Formula & Space group & Method & Remark & ΔE$_f$ [eV atom⁻¹] \\
\hline
Zn$_2$PBr & I$\bar{4}$2d & mBEEF & - & -0.53 \\
Cs2AgPbBr5Cl & I4mm & rev-vdW-DF2 & doubtful: it includes the strain energy of another functional's geometry & -1.36 \\
ZrRuGe & Pnma & r²SCAN & - & -0.81 \\
Cs$_2$CaI$_2$Cl$_2$ & I4/mmm & LAK & doubtful: it includes the strain energy of another functional's geometry & -2.17 \\